Calculated properties

Rb2SrV2O6 in I4/mmm, tetragonal / r²SCAN / density: 4.62 g/cm³ / energy above competing phases: 140 meV/atom / cohesive energy: 5.22 eV/atom
Ir2Te3Se3 in Fdd2, orthorhombic / r²SCAN+rVV10 / density: 9.06 g/cm³ / energy above competing phases: 13 meV/atom / cohesive energy: 4.13 eV/atom
Ca3MgSe4 in Pm-3m, cubic / r²SCAN+rVV10 / density: 3.89 g/cm³ / energy above competing phases: 45 meV/atom / cohesive energy: 4.48 eV/atom
NaAlC in P4/nmm, tetragonal / r²SCAN / density: 2.60 g/cm³ / energy above competing phases: 186 meV/atom / cohesive energy: 4.04 eV/atom
SnGeSi2 in I-42d / r²SCAN+rVV10 / density: 4.30 g/cm³ / energy above competing phases: 96 meV/atom / cohesive energy: 4.19 eV/atom
SrNi2Ge2 in I4/mmm / GGA-PBEsol / density: 6.73 g/cm³ / states at Fermi level: 0.65 per eV per atom
Zr4Mn3Fe3Ni2 in R-3m, rhombohedral / r²SCAN / density: 7.34 g/cm³ / energy above competing phases: 57 meV/atom / cohesive energy: 4.84 eV/atom / states at Fermi level: 0.84 per eV per atom
Mg4TeSe3 in I-42m, tetragonal / r²SCAN+rVV10 / density: 3.46 g/cm³ / energy above competing phases: 29 meV/atom / cohesive energy: 3.57 eV/atom